Within LDA, a BiLaO4(001) slab in C2/c (4.1 Å thin film) (remark: doubtful: it includes the strain energy of another functional's geometry) is found to have a surface energy of 0.75 J m-2. Within HSE06, a thin (110)-oriented layer of GaNiSc2 (roughly 9 angstroms thick, using the ordered phase's crystallographic axes, outermost nickel atoms replaced by copper) is found to have a theoretical bandgap energy of 0.00 eV. Within PBEsol, Sn4Au4Cu3In in C2/m is found to have a bulk modulus B of 93 GPa. Within AK13, lead at the aluminum position (next to 2 N) in Al3NP2 in Imm2 (substituted fraction x = 1/27) is found to have a theoretical largest eigenvalue gap in the neighborhood of the Fermi level of 1.292 eV and a theoretical HOMO-LUMO gap of 0.000 eV. Within HSEsol+SOC, Ir2Pt in I4/mmm is found to have a DOS near EF (about ±0.2 eV) of 0.916 states/eV per atom and a ⟨vF⟩ of 5.361 10⁵ m/s. Within GAM, silicon at the germanium position (4-fold site) in CuZrGe2 in P4/nmm (substituted fraction x = 1/16) is found to have a DOS near EF (about ±0.4 eV) of 0.343 states/eV per atom. Within SCAN, Ag2HgSnSe4 in Pmn21 is found to have a theoretical bandgap energy of 0.00 eV. Within r2SCAN, a neutral tin vacancy defect (10-fold site) in Sn3Ni2 in P63/mmc (30-atom supercell) is found to have a DOS near EF (about ±0.4 eV) of 0.415 states/eV per atom. a Cu3Au2(0001) slab in R-3m (3.6 Å thin film) was studied in r2SCAN, where its mean NN distance equals 2.524 Å, its geometric slab thickness excluding atomic radii equals 2.644 Å and its minimum interatomic distance equals 2.443 Å. Within r2SCAN, Si in P2221 is found to have a cell parameter a of 5.422 Å, a b-axis lattice constant of 12.96 Å and a unit-cell edge length c of 5.316 Å. a Cu2Ni7(10-10) slab in P-62m (11.7 Å thin film) was studied in BEEF-vdW, where its vacuum work function equals 5.14 eV. InAgAu in I4mm was studied in r2SCAN-L, where its DOS near EF (about ±0.2 eV) equals 0.300 states/eV per atom and its ⟨vF⟩ equals 11.58 10⁵ m/s. Within r2SCAN, a CoZr3Ge2(001) slab in Pnma (10.4 Å thin film) is found to have a surface energy of 1.82 J m-2. Within r2SCAN+rVV10, a neutral phosphorus vacancy defect in SiP in P-3m1 (36-atom host supercell, P-rich regime) (remark: doubtful: it includes the strain energy of another functional's geometry) is found to have a ΔEf of 3.13 eV. Within LDA, a CoBaSi2(100) slab in Pmmn (3.9 Å thin film) is found to have a vacuum work function of 2.19 eV. Within PBEsol, a neutral iron vacancy defect in ZrFeF6 in Fm-3m (32-atom supercell, referenced to the pure elements) is found to have a ΔEf of 1.64 eV. Within r2SCAN+D3(BJ)-ATM, a neutral copper vacancy defect in Al2ZnCu4Ti in P4/mmm (32-atom supercell) is found to have a DOS near EF (about ±0.4 eV) of 0.410 states/eV per atom. Within PBEsol, a neutral arsenic vacancy defect (3-fold site) in Pd3Ba2As3 in Immm (32-atom supercell, referenced to the pure elements) is found to have a ΔEf of 2.01 eV. Within PBEsol, a Ru2Cr(10-10) slab in P63/mmc (3.6 Å thin film) is found to have a mean NN distance of 2.262 Å, a geometric slab thickness excluding atomic radii of 2.281 Å and a minimum interatomic distance of 2.086 Å. Within HSE06, In2Ag2Ba in P4/nmm is found to have a theoretical bandgap energy of 0.00 eV. Within optPBE-vdW, the (10-10) surface of BaCu2Al in P63/mmc (7.4 Å film) is found to have a DOS near EF (about ±0.2 eV) of 0.565 states/eV per atom. A neutral fluorine vacancy defect (site 2 of 2) in VBaKF6 in P3m1 (27-atom supercell, referenced to the pure elements) was studied in r2SCAN+D3(BJ) (remark: doubtful: it includes the strain energy of another functional's geometry), where its ΔEf equals 5.60 eV. Within LDA, carbon at the nitrogen position (site 3 of 5) in ordered Hf0.2Zr0.2Ti0.6N in R3m (20% C doping) is found to have a DOS near EF (about ±0.4 eV) of 0.357 states/eV per atom. Within PBEsol, Ca2AuP in Cm (remark: doubtful: it relaxed to a cell whose proportions differ from the given one's by over 8%) is found to have a bulk modulus B of 42 GPa.